r2SCAN run on non-crystalline InGaZnO4 formed by cooling at 3 kelvin per picosecond, O atom (neighbours Ga at 1.85 Å (which has 3 O), Ga at 1.89 Å (5 O), Zn at 1.94 Å (5 O); 3.2 Å from the defect) at an O vacancy holding one H (charge 0; as H on metal; the missing O was bonded to 1 In, 1 Ga and 2 Zn; nearest metals Ga at 1.8 Å, Zn at 2.1 Å, In at 2.4 Å, Zn at 2.5 Å and Ga at 3.5 Å) (remark: a learned potential made the glass; it may ionize in a larger cell; this form is never the stable one in HSE06) finished: local s spin magnetization inside the PAW sphere = 0.006 electrons, p-electron spin moment of the atom within its PAW sphere = 0.058 electrons